Calculated properties

Cr3Ta4 (I4/mmm) by MACE-MPA-0 (machine-learned potential) => formation energy 0.0 eV per atom